{"formula": "(101) surface of α-cristobalite SiO2 with 4.9 Q³ silanols/nm²", "case": "band of the O-H stretch of weakly hydrogen-bonded OH bonded to Si (one mode per cell) at the reacting site after the step O-H* + Ir(MeCp)(chd) → O-Ir(chd)* + MeCpH (chd = 1,3-cyclohexadiene), 1.6 nm² supercell", "xc": "DFT-PBEsol", "remark": "not checked against measurements; the product may have lower forms; rough, from few k-points", "integrated IR absorption intensity per cell, summed over both in-plane polarisations [km/mol]": 350}